DFT results

stannite Cu2ZnGeS4 (#121), W dopant on a Ge site, 1 in 4 by r2SCAN meta-GGA -> total spin moment ms of the cell 2 μ_B